DFT results

Crystal  Case  Method  Remark  Result
a-In–Ga–Zn–O with cation ratio In:Ga:Zn = 1:2:1  O atom (bonded to 2 Ga and 1 Zn; 3.44 Å from the defect) at interstitial H (charge -1; as a hydroxyl; nearest metals Zn at 2.5 Å, Zn at 2.5 Å, Ga at 2.6 Å, Ga at 2.6 Å and Ga at 2.9 Å)  HSE06 on r2SCAN geometries  such values missed their lab check; a learned potential made the glass; metals trap two of the electrons, and in HSE06 such forms are almost never as stable as charge +1; includes a lasting rearrangement of the glass; the sign means little, as η is near 1  ¹⁷O QCC (C_Q) -4.71 MHz
amorphous In-Ga-Zn oxide (In:Ga:Zn = 2:3:1)  O atom (bonded to 1 In, 1 Ga and 1 Zn; 3.18 Å from the defect) at interstitial H (charge -1; as H on metal; nearest metals Ga at 1.7 Å, Zn at 1.7 Å, Ga at 2.5 Å, In at 3.5 Å and In at 3.6 Å)  HSE06 on r2SCAN geometries  such values missed their lab check; a learned potential made the glass; usually not the lowest form at this charge; includes a lasting rearrangement of the glass  ¹⁷O QCC (C_Q) 5.44 MHz
gallium zinc oxide (amorphous, 1 Ga per 1 Zn)  O atom (neighbours Ga at 1.92 Å (which has 4 O), Ga at 1.94 Å (4 O), Ga at 2.02 Å (4 O), Zn at 2.05 Å (4 O); 3.96 Å from the defect) at an O vacancy (charge +2; the missing O was bonded to 2 Ga and 1 Zn; nearest metals Ga at 2.0 Å, Ga at 2.1 Å, Zn at 2.5 Å, Ga at 3.3 Å and Ga at 3.4 Å)  DFT-r2SCAN  such values missed their lab check; a learned potential made the glass  ¹⁷O QCC (C_Q) -3.21 MHz; asymmetry parameter η of the electric field gradient tensor 0.10
a-In–Ga–Zn–O with cation ratio In:Ga:Zn = 3:2:1  O atom (bonded to 4 In; 3.38 Å from the defect) at an O vacancy with one H 2.4 Å away (charge -1; as H on metal; the missing O was bonded to 1 In, 1 Ga and 2 Zn; the metals nearest to the vacant site are In at 1.7 Å, In at 1.9 Å, Ga at 2.5 Å, In at 2.5 Å and In at 3.4 Å)  DFT-r2SCAN  such values missed their lab check; a learned potential made the glass; it may ionize in a larger cell; metals trap two of the electrons, and in HSE06 such forms are almost never as stable as charge +1  ¹⁷O QCC (C_Q) -1.33 MHz; asymmetry parameter η of the electric field gradient tensor 0.46